{"compound": "Ni4Co3Fe2", "space_group": "C2/m, monoclinic", "method": "DFT-r2SCAN", "density of states within about 0.4 eV of the Fermi level [states/eV per atom]": 0.751, "spin polarisation near the Fermi level [%]": -63.22, "largest spin moment on one atom [μB]": 3.037}
{"compound": "1T-PdSe2", "space_group": "P-3m1", "system": "sheet, 4 layers", "method": "HSE06+D3(BJ)", "density of states within about 0.2 eV of the Fermi level [states/eV per atom]": 0.270}
{"compound": "InAl2As3", "space_group": "Cc", "system": "(010) surface, 6.2 Å film", "method": "DFT (LDA)", "remark": "doubtful: it includes the strain energy of another functional's geometry", "surface energy [J/m2]": 0.83}
{"compound": "Co2AlSi2", "space_group": "P-3m1", "system": "As substituting for Co, 8.33% As", "method": "DFT-r2SCAN", "lattice constant a [Å]": 3.961, "lattice constant c [Å]": 4.587, "mean distance from the doped site to its 11 nearest neighbours [Å]": 2.619, "change in volume per atom [%]": 3.567}
{"compound": "Zr2S", "space_group": "P-3m1", "system": "Se substituting for S, 1 in 9", "method": "DFT-HSE06", "substitution energy [eV]": 0.96}
{"compound": "FeTlBr4", "space_group": "Pnna, orthorhombic", "system": "(001) surface, film thickness 5.1 Å", "method": "DFT-r2SCAN", "remark": "not the ground state", "largest spin moment on one atom [μB]": 3.856}
{"compound": "Pb2KRbAs2", "space_group": "P3m1, trigonal", "system": "neutral Li_i, 24 atoms per supercell, pure elements as reference", "method": "DFT-PBEsol", "remark": "doubtful", "formation energy [eV]": 0.13}
{"compound": "KFeO3", "space_group": "R-3m", "method": "PET-OMat-S (machine-learned potential)", "elastic constant C44 [GPa]": 16.54, "highest zone-centre vibration of the computed cell [cm⁻¹]": 514.3, "Poisson's ratio (Hill average)": 0.263, "longitudinal speed of sound in a polycrystal [km/s]": 4.781, "transverse speed of sound in a polycrystal [km/s]": 2.712, "elastic Debye temperature [K]": 369.8}